{"formula": "Au5Sn", "sg": "R32", "xc": "PBEsol", "remark": "doubtful", "density of states within about 0.4 eV of the Fermi energy [states/eV per atom]": 0.257}
{"formula": "LiCo2", "sg": "P63/mmc", "xc": "PBEsol", "density of states within about 0.4 eV of the Fermi energy [states/eV per atom]": 0.992, "spin polarization around the Fermi energy [%]": -55.91, "modulus of rigidity (Hill average) [GPa]": 57.19, "isotropic Young's modulus in the Voigt–Reuss–Hill (VRH) scheme [GPa]": 147.5, "second-order elastic constant C11 [GPa]": 206.4, "second-order elastic constant C12 [GPa]": 75.97}
{"formula": "FeCoNi", "sg": "I4mm", "case": "neutral Co vacancy, 27-atom simulation cell", "xc": "r²SCAN", "density of states within about 0.4 eV of the Fermi energy [states/eV per atom]": 0.735, "spin polarization around the Fermi energy [%]": -64.07, "total spin moment m_s of the cell [μB]": 46.39, "maximum site-projected spin moment [μB]": 2.913}
{"formula": "Ti2Rh", "sg": "I4/mcm", "xc": "WC", "density of states within about 0.4 eV of the Fermi energy [states/eV per atom]": 1.497}
{"formula": "Si4C", "sg": "I-4m2", "case": "Si-site Sb (site 5 of 5), dopant: Sb, 2.5%", "xc": "LDA", "density of states within about 0.4 eV of the Fermi energy [states/eV per atom]": 0.108}
{"formula": "SrAl2Si2", "sg": "P-3m1", "xc": "PBE", "density of states within about 0.4 eV of the Fermi energy [states/eV per atom]": 0.143}
{"formula": "NbWS2Se2", "sg": "P-6m2", "case": "neutral Se vacancy, 24-atom simulation cell", "xc": "PBE+D3(BJ)", "density of states within about 0.4 eV of the Fermi energy [states/eV per atom]": 0.314}
{"formula": "ZrTiN2", "sg": "R-3m", "case": "neutral Zr-on-Ti antisite, 28-atom cell", "xc": "r²SCAN", "density of states within about 0.4 eV of the Fermi energy [states/eV per atom]": 0.382}
{"formula": "CoNiTe2", "sg": "P-3m1", "case": "Te-site Sb, dopant: Sb, 16.7%", "xc": "PBEsol", "density of states within about 0.4 eV of the Fermi energy [states/eV per atom]": 0.797}
{"formula": "Zr2CS MAX phase", "case": "Zr-site Ti, site fraction 1/16", "xc": "r²SCAN", "density of states within about 0.4 eV of the Fermi energy [states/eV per atom]": 0.233}
{"formula": "D022 NbAl3", "sg": "I4/mmm", "xc": "LDA", "density of states within about 0.4 eV of the Fermi energy [states/eV per atom]": 0.150}
{"formula": "ThTiB4", "sg": "Cmmm", "xc": "PBEsol", "density of states within about 0.4 eV of the Fermi energy [states/eV per atom]": 0.332}
{"formula": "SnGeSi", "sg": "P3m1", "case": "neutral Si vacancy (next to 3 Ge and 1 Sn), 24-atom cell", "xc": "PW91", "density of states within about 0.4 eV of the Fermi energy [states/eV per atom]": 0.154}
{"formula": "Zr8SiCN6", "sg": "C2/m", "xc": "AM05", "density of states within about 0.4 eV of the Fermi energy [states/eV per atom]": 0.321}
{"formula": "YTaSi2", "sg": "Pmc21", "case": "Ta-site Hf, dopant: Hf, 12.5%", "xc": "r²SCAN", "density of states within about 0.4 eV of the Fermi energy [states/eV per atom]": 0.310}
{"formula": "Pb3SiC2", "case": "2D form", "xc": "PBE", "density of states within about 0.4 eV of the Fermi energy [states/eV per atom]": 0.310}
{"formula": "PtAl2", "sg": "I4/mmm", "case": "Pt-site Cu, +1% biaxial strain in the (001) plane, 1/8 doping", "xc": "PBEsol", "density of states within about 0.4 eV of the Fermi energy [states/eV per atom]": 0.391}
{"formula": "Si2C", "sg": "Imm2", "xc": "GFN1-xTB (tight binding)", "density of states within about 0.4 eV of the Fermi energy [states/eV per atom]": 0.050}
{"formula": "MgCu2", "sg": "Fd-3m", "case": "neutral Mg-on-Cu antisite, 24-atom cell", "xc": "SCAN", "density of states within about 0.4 eV of the Fermi energy [states/eV per atom]": 0.371}
{"formula": "Co3Ag3Sb2", "sg": "P4mm", "case": "neutral Ag vacancy (next to 6 Ag, 2 Co and 4 Sb), 32-atom simulation cell", "xc": "PBEsol", "density of states within about 0.4 eV of the Fermi energy [states/eV per atom]": 0.911, "spin polarization around the Fermi energy [%]": -45.14, "total spin moment m_s of the cell [μB]": 15.2, "maximum site-projected spin moment [μB]": 1.714}
{"formula": "CaPt5", "sg": "P6/mmm", "case": "Ca-site Zr, site fraction 1/6", "xc": "PBE", "density of states within about 0.4 eV of the Fermi energy [states/eV per atom]": 0.668}
{"formula": "SnC", "sg": "Pnnm", "case": "Sn-site As, dopant: As, 25%", "xc": "PBEsol", "density of states within about 0.4 eV of the Fermi energy [states/eV per atom]": 0.256}
{"formula": "Ag3Li3Ga2", "sg": "P-6m2", "case": "Ag-site In, site fraction 1/9", "xc": "PBEsol", "density of states within about 0.4 eV of the Fermi energy [states/eV per atom]": 0.335}
{"formula": "TaNbC2", "sg": "P-6m2", "xc": "r²SCAN", "density of states within about 0.4 eV of the Fermi energy [states/eV per atom]": 0.377}
{"formula": "hexagonal close-packed Al", "xc": "PBEsol", "density of states within about 0.4 eV of the Fermi energy [states/eV per atom]": 0.410}
{"formula": "Ti2S2TeSe", "case": "sheet", "xc": "PBEsol", "remark": "doubtful", "density of states within about 0.4 eV of the Fermi energy [states/eV per atom]": 0.495}
{"formula": "CoNi2Si6", "sg": "Immm", "xc": "WC", "density of states within about 0.4 eV of the Fermi energy [states/eV per atom]": 0.190}
{"formula": "Pt3ZnS4O2", "sg": "Amm2", "xc": "PBE", "density of states within about 0.4 eV of the Fermi energy [states/eV per atom]": 0.167, "mixing energy relative to Pt3ZnO6 and Pt3ZnS6 in the Cmmm structure [meV atom⁻¹]": 61.48}
{"formula": "Pt3Hg", "sg": "Pm-3m", "case": "Hg-site Au, site fraction 1/8", "xc": "LAK", "density of states within about 0.4 eV of the Fermi energy [states/eV per atom]": 0.833}
{"formula": "InGaNSb", "sg": "R3m", "case": "Ga-site Co, site fraction 1/7", "xc": "PBE", "remark": "doubtful", "density of states within about 0.4 eV of the Fermi energy [states/eV per atom]": 0.249}
{"formula": "Ge3Sn", "sg": "P-4m2", "case": "Ge-site Al (next to 4 Ge), dopant: Al, 16.7%", "xc": "WC", "density of states within about 0.4 eV of the Fermi energy [states/eV per atom]": 0.341}
{"formula": "Ag", "sg": "Fm-3m", "xc": "r2SCAN+rVV10", "density of states within about 0.4 eV of the Fermi energy [states/eV per atom]": 0.265, "isotropically averaged Drude plasma energy [eV]": 9.461, "⟨ρλ⟩ (orientational average) [10⁻¹⁶ Ω m²]": 8.346, "expt.": "plasma energy = 9.17 eV (Drude fit to measured dielectric function)"}